DFT results

At the HSE06 ΔSCF on r2SCAN+rVV10 geometries level, a C atom (in C5HF6O2; bonded to O and 2 C; one of 2 alike) of reacted hexafluoroacetylacetone (enol) (split into C5HF6O2 (on Hf) and H (on O)) on HfO2(-111) (monoclinic, clean surface) (adsorbate coverage of 0.76 per nm²) (remark: its lab check passed, but had no case like this; other products may be lower; less sure, as electrons probably drifted into a level that the hole pulls down) shows a core-level C 1s binding energy (from the vacuum level of the adsorbate-free surface, calibrated to one measured line) of 293.24 eV. According to DD-PBE0 + transition-state theory with r2SCAN prefactors, hydrogen interstitial (H_i) in a-InGaZnO4 quenched at a rate of 3 K/ps (model 5 (168 atoms/cell)) (remark: a learned potential made the glass; the activation energy is too high, to judge by measurements) has a log10 of the defect's diffusivity in cm²/s (charge +1, at 100 °C) of -15.6, a log10 of the defect's diffusivity in cm²/s (charge +1, at 200 °C) of -12.6, a log10 of the defect's diffusivity in cm²/s (charge +1, at 300 °C) of -10.7 and a log10 of the defect's diffusivity in cm²/s (charge +1, at 400 °C) of -9.4. According to transition-state theory on rev-vdW-DF2//r2SCAN+rVV10, the reaction BCl3 → BCl2* + Cl* (with further changes of bonds, opening one of the surface's Si-Ge bonds) on (2×1)-reconstructed Si0.5Ge0.5(100) with each dimer atom capped by one Cl (10 Pa gas pressure, 1.22 nm² cell) (remark: this method missed its lab check on sticking probabilities; one random arrangement of the alloy; other bonds change too; the product can fall back, so it assumes a further step that takes 1 s) has a log10 of the net rate per site in s⁻¹, ignoring competing reactions (150 °C) of -23.9, a log10 of the net rate per site in s⁻¹, ignoring competing reactions (250 °C) of -21.9, a log10 of the net rate per site in s⁻¹, ignoring competing reactions (350 °C) of -20.5 and a log10 of the net rate per site in s⁻¹, ignoring competing reactions (450 °C) of -19.4. At the DD-RSH-CAM level, P on Ga's site in zinc-blende GaAs (F-43m) shows a highest stable charge of 2 e and a lowest stable charge of 0.00 e. At the r2SCAN + a Boltzmann size-effect model level, beta-MoB (Cmcm) ((100) top surface, current along [001], single crystal with fully diffuse surfaces) (remark: not checked against measurements; its bulk resistivity comes from a calculation that missed its lab check) shows a thin-film resistivity at 295 K (5 nm thick) of 15.9 μΩ cm, a thin-film resistivity at 295 K (10 nm thick) of 13.0 μΩ cm and a thin-film resistivity at 295 K (20 nm thick) of 11.5 μΩ cm. At the r2SCAN+rVV10 level, an unsupported (111) nanosheet comprising 5 cationic layers of m-Hf0.5Zr0.5O2 (P21/c) (alternating Hf and Zr planes, bare surfaces) (remark: not checked against measurements) shows a surface energy (mean of both faces) of 1.64 J/m², an energy relative to the bulk monoclinic (P21/c) phase of 502.5 meV per cation and a magnitude of the difference between its faces' vacuum levels of 0.01 eV. According to ωB97M-V//ωB97X-D3(BJ), gaseous AlMe2(tBu) (name: (tert-butyl)dimethylaluminium) has a C 2p share of the orbital emptied by vertical ionization of 66 %, a H 1s share of the orbital emptied by vertical ionization of 17 %, a Al 3p share of the orbital emptied by vertical ionization of 10 % and a root-mean-square radius of the orbital emptied by vertical ionization of 2.0 Å. At the transition-state theory on HSE06-D3(BJ)//r2SCAN+rVV10 level, the etch step *TiF + HF(g) → *TiF-F + H (on 1 OH) (HF splitting its H-F bond; once the site has reacted with 1 HF) on bare anatase TiO2(001) (1.28 nm² cell) (remark: not checked against measurements; a barrierless path may exist; a lower path may exist) shows a log10 of the rate of crossing the barrier in s⁻¹ (from the gas at 1 Torr, per free site, 25 °C) of -3.2, a log10 of the rate of crossing the barrier in s⁻¹ (from the gas at 1 Torr, per free site, 250 °C) of -0.5, a log10 of the rate of crossing the barrier in s⁻¹ (from the gas at 1 Torr, per free site, 600 °C) of 1.1, a log10 of the rate constant of crossing the barrier in s⁻¹ (from the adsorbed state, 25 °C) of -2.9, a log10 of the rate constant of crossing the barrier in s⁻¹ (from the adsorbed state, 250 °C) of 4.1 and a log10 of the rate constant of crossing the barrier in s⁻¹ (from the adsorbed state, 600 °C) of 7.9. At the r²SCAN level, a Ga atom (bonded to 4 O; 3.93 Å from the defect) at interstitial H (charge +1; as a hydroxyl; nearest metals Ga at 2.5 Å, Zn at 2.6 Å, In at 2.8 Å, In at 2.8 Å and In at 3.0 Å) in amorphous multicomponent oxide with In, Ga and Zn cations in a mole ratio of 2:2:1 (remark: not checked against measurements; a learned potential made the glass; without the cell's charged background, about 0.2 eV higher per unit of positive charge; with the core hole its sign may differ) shows an initial-state Ga 1s binding-energy shift (relative to its element's mean in the defect-free film) of 0.20 eV and an initial-state Ga 1s binding-energy shift (relative to the same atom without the defect) of 0.10 eV. According to r2SCAN+rVV10, the reaction O-H* + MoCl5 → O-MoCl4* + HCl at a full inhibitor layer of (dimethylamino)trimethylsilane (bound by SiMe3(NMe2) + H* → SiC3H9* + C2H7N; 2.8 per nm²), less one molecule per cell, on a-SiO2 slab with 4.1 surface OH per nm² (supercell area of 1.45 nm²) (remark: not checked against measurements; one patch of a glass that a learned potential made; the slab has a lower form) has a transition-state energy (relative to the separated reactants) of 0.18 eV, an activation barrier (from the adsorbed state) of 0.84 eV, a shift of the transition-state energy by the inhibitor (inhibited less uninhibited surface, each at its best site) of 0.59 eV and a reaction energy (from the separated reactants to the separated products) of 0.12 eV. At the transition-state theory on rev-vdW-DF2//r2SCAN+rVV10 level, the reaction SiMe2(NMe2)2 → C6H17N2Si* + H* (by C-H scission; SiMe2(NMe2)2 = bis(dimethylamino)dimethylsilane) on bare Co(0001) slab (10 Pa gas pressure, 0.84 nm² cell) (remark: this method missed its lab check on sticking probabilities; assumes that the H is carried off; crowded by its periodic images) shows a log10 of the net rate per site in s⁻¹, ignoring competing reactions (150 °C) of 3.2, a log10 of the net rate per site in s⁻¹, ignoring competing reactions (250 °C) of 1.9, a log10 of the net rate per site in s⁻¹, ignoring competing reactions (350 °C) of 1.0 and a log10 of the net rate per site in s⁻¹, ignoring competing reactions (450 °C) of 0.3. According to r2SCAN+rVV10, the reaction [C4H8O]H* + Ru(EtCp)2 → [C4H8O]Ru(EtCp)* + EtCpH (Ru(EtCp)2 = bis(ethylcyclopentadienyl)ruthenium) at a full inhibitor layer of butanal (bound by butanal + H* → C4H9O*; 3.0 per nm²) on hydroxylated m-ZrO2(-111) with 4.5 bridging OH/nm² (supercell area of 1.33 nm²) (remark: not checked against measurements; the separated products may be too high) has a reaction energy (from the separated reactants to the separated products) of 1.39 eV. According to ωB97M-V//ωB97X-D3(BJ), removal of one neutral PF3 fragment from the free Co(PF3)3⁻ ion to leave Co(PF3)2⁻ (remark: not checked against measurements; the double hybrid and the other functionals disagree; a ground state's spin is unsure; spin-contaminated) has a dissociation energy at 0 K of 2.50 eV. According to HISS, a rhodium interstitial defect in wurtzite GaN (P63mc) (total magnetic moment 2 μB for q = +1 and 1 μB for q = 0) (remark: one vibration describes it poorly; such barriers missed their lab check, and real ones can be far lower) has a classical capture barrier from the configuration-coordinate curves (electron capture at charge +1) of 0.08 eV, a Marcus capture barrier (electron capture at charge +1) of 0.00 eV and a Marcus capture barrier (hole capture at charge 0) of 0.20 eV. According to RPBE, diffusion of the Si self-interstitial along the (114)[1-10] symmetric tilt grain boundary in C11b WSi2 (remark: not checked against measurements; may depend on the cell's width) has a migration barrier (along [22-1]) of 1.18 eV, a migration barrier in the easiest direction minus the bulk's of -0.17 eV and a migration barrier in the easiest direction minus the bulk's, plus the segregation energy of -4.06 eV. At the LAK on r2SCAN geometries level, an In atom (bonded to 6 O at 2.11 to 2.23 Å) in amorphous In-Ga-Zn oxide (In:Ga:Zn = 2:1:2) (defect-free, quenched sample 2) (remark: such values missed their lab check, which had only other elements; a learned potential made the glass) shows a quadrupole coupling C_Q of ¹¹⁵In of 119 MHz. At the LAK on r2SCAN geometries level, ZnO (space group P6_3mc) doped with 8.8×10²⁰ cm⁻³ of Ge replacing 2.08% of the Zn atoms (periodically doped with neutral impurities, r2SCAN cell parameters from before doping, excluding SOC) (remark: the same calculation in HSE06 missed its lab check) shows a calculated change in the band gap (undoped host with as many electrons in jellium) of -0.015 eV, a rise of the absorption edge (undoped host with as many electrons in jellium) of 1.605 eV, an optical effective mass (undoped host with as many electrons in jellium) of 0.519 m_e and a unscreened plasma energy (undoped host with as many electrons in jellium) of 2.16 eV. According to r²SCAN, a Zn atom (neighbours O at 1.90, 1.92 and 2.00 Å; nearest metal Ga at 2.63 Å; 4.88 Å from the defect) at an O vacancy holding one H (charge 0; as H on metal; the missing O was bonded to 1 Ga and 2 Zn; nearest metals Zn at 1.5 Å, Zn at 2.1 Å, Ga at 2.7 Å, Ga at 3.0 Å and Ga at 3.4 Å) in amorphous gallium zinc oxide with an atomic Ga:Zn ratio of 1:1 (remark: not checked against measurements; a learned potential made the glass; the isotropic part lacks core polarization; this form is never the stable one in HSE06) has an isotropic ⁶⁷Zn hyperfine coupling of 169 MHz, a principal ⁶⁷Zn hyperfine value (smallest in size) of 154 MHz, a principal ⁶⁷Zn hyperfine value (middle in size) of 159 MHz and a principal ⁶⁷Zn hyperfine value (largest in size) of 192 MHz. At the PBEsol level, vacancies created by randomly removing Ta atoms in Ta2N (P-3m1) (6.1 defects per 100 lattice sites, i.e. 9% of the Ta sublattice) shows a density of 14.7 g/cm³ and a volume change from the perfect crystal with as many sites (uncertain by 0.5 points or more) of -1.8 %. According to HSE06+rVV10 on r2SCAN+rVV10 geometries, single Mo atom on freestanding GaSe monolayer with one Se vacancy in the top Se layer (remark: the same calculation in r2SCAN+rVV10 missed its lab check) has a binding energy (at its deepest site, against the free atom, positive if bound) of 5.07 eV and an energy relative to an adatom on the pristine sheet (at its deepest site) of -4.38 eV. According to PBEsol ΔSCF on r2SCAN+rVV10 geometries, a surface Ru atom (bonded to 6 Al and 4 Ru, and to Cl of the adsorbate; 0.1 Å above the adsorbate-free surface's top heavy atom; one of 5 alike) beside reacted TiCl4 (split into Cl3Ti (on Al and Ru) and Cl (on Al and Ru)) on RuAl(110) (clean surface) (adsorbate coverage of 1.00 per nm²) (remark: its lab check passed, but had no case like this; other products may be lower) has a core-level Ru 3d5/2 binding-energy shift (relative to the substrate's own line) of -0.02 eV. At the r2SCAN molecular dynamics level, one impact of a neutral 25 eV Ar atom on bare (111) face of Cu (incident along the normal, aimed at a point 0.1 Å from the middle of the widest gap between the top atoms, on a line that passes 1.36 Å from Cu at the top and 1.47 Å from Cu at the top, slab at 0 K) (remark: one trajectory, not a mean) shows a kinetic energy of the atoms that stay (at the run's end, after 244 fs) of 7.05 eV, a gain in potential energy (at the run's end, after 244 fs) of 6.37 eV and an energy carried off by the damping that stands for the surrounding solid (at the run's end, after 244 fs) of 9.16 eV. At the DD-RSH-CAM level, a tantalum interstitial defect in zinc-blende AlAs (F-43m) (remark: a lower state may be missing; this method missed its lab check on levels) shows an emission width at 300 K (hole capture at charge +1) of 0.26 eV. At the r2SCAN+rVV10 level, the band of the Mo-O stretch of O bonded to Mo (one mode per cell) at the reacting site after the step O-H* + MoOCl4 → O-MoOCl3* + HCl on hydroxylated α-Al2O3(0001) surface with 15.3 bridging OH groups per nm² (simulation cell of 1.4 nm²) (remark: such values missed their lab check in r2SCAN+rVV10; the product may have lower forms) shows a harmonic wavenumber of 1006 cm-1 and a harmonic wavenumber with D in place of H of 1004 cm-1.